{"compound": "gaseous Ru(allyl)(CO)2", "system": "name: (allyl)dicarbonylruthenium", "method": "B2GP-PLYP-D3(BJ)//ωB97X-D3(BJ)", "remark": "not checked against measurements", "vertical ionization energy [eV]": 8.61, "adiabatic ionization energy [eV]": 7.26, "vertical electron affinity [eV]": 1.97, "adiabatic electron affinity [eV]": 2.19, "anion vertical detachment energy [eV]": 2.30}
{"compound": "monoclinic Ga2O3", "system": "O-O pair (O_i–O_i), minimum-energy configuration at every charge state", "method": "DFT (r2SCAN)", "remark": "not checked against measurements", "transition level above valence band (0/-2) [eV]": 1.91, "pressure coefficient of the transition level's height above the valence band (0/-2) [meV/GPa]": -6, "pressure coefficient of the transition level's depth below the conduction band (0/-2) [meV/GPa]": 51}
{"compound": "unsupported 6-cation-layer ZrO2 (100) slab cleaved from the antipolar Pbca phase", "system": "planes indexed in a 10.1 Å × 5.3 Å × 5.1 Å cell, peroxide-type O adatom coverage of 1 per 27 Å² cell on each face", "method": "HSE06 on r²SCAN+rVV10 geometries", "remark": "not checked against measurements", "surface energy (mean of both faces, relative to the crystal and free O2 at 0 K) [J/m2]": 1.9, "energy relative to the bulk monoclinic (P21/c) phase and free O2 at 0 K [meV per cation]": 587.5, "energy of the crystal that it was cut from relative to the bulk monoclinic (P21/c) phase [meV per cation]": 55.1, "energy change from the bare film (per O added as a peroxide, taking up O2, negative if favorable) [eV]": 0.268, "magnitude of the difference between its faces' vacuum levels [eV]": 0.01, "change in ionisation energy from the bare film (from the bulk band edge, mean of both faces) [eV]": 0.05}
{"compound": "gas-phase dissociative ionization e⁻ + GeCl3(dmae) → GeCl2(dmae) + Cl⁺ + 2 e⁻", "system": "dmae: 2-dimethylaminoethoxo", "method": "B2GP-PLYP-D3(BJ)//ωB97X-D3(BJ)", "remark": "not checked against measurements", "thermochemical threshold energy at 0 K [eV]": 16.45}
{"compound": "SiCl(CH3)3* → SiCl(CH3)2* + CH3* on Ru(0001)", "method": "r²SCAN+rVV10//rev-vdW-DF2", "remark": "the same calculation in rev-vdW-DF2 missed its lab check; only an estimate, as no saddle converged; further bonds break past the saddle", "activation barrier from the adsorbed reactant [eV]": 0.78, "energy of the transition state relative to the gas-phase reactant [eV]": -0.10}
{"compound": "dissociative attachment of a free electron to BH(NH2)2 (gas phase, products B(NH2)2⁻ and H)", "method": "CCSD(T)//ωB97X-D3(BJ)", "remark": "not checked against measurements", "thermochemical threshold energy at 0 K [eV]": 4.41}
{"compound": "AlI3* -> AlI2* + I* on γ-TiAl(110) with Al termination", "method": "harmonic transition-state theory on r²SCAN+rVV10//rev-vdW-DF2", "remark": "the same calculation in rev-vdW-DF2 missed its lab check on barriers; it probably has a faster way to split; no saddle was found on the path; the slab's lower magnetic state isn't used; a reactant or product has no intact minimum", "log10 of the backward rate constant in s⁻¹ (300 °C, per site at unit coverages)": 12.5}
{"compound": "cubic BN", "system": "Fe dopant on a B site, charge state 0, 5 unpaired spins, defect concentration 1e20 cm⁻³", "method": "HSE06 (partly with r²SCAN force constants) + T-matrix and Boltzmann transport", "remark": "the same calculation in r2SCAN missed its lab check; leaves out scattering by the defect's spin or reorientation", "lattice thermal conductivity at 200 K [W/(m K)]": 577, "lattice thermal conductivity at 400 K [W/(m K)]": 324, "lattice thermal conductivity at 600 K [W/(m K)]": 276}